First-principles data

| Compound | Symmetry | System | Method | Step in an electron's potential energy across the fault (going towards the cation face) [eV] |
|---|---|---|---|---|
| CdS (cadmium sulfide) | P63mc, no. 186 | I1 stacking fault on (0001), under 2% compressive biaxial strain in the plane | PBEsol on r2SCAN geometries | -0.021 |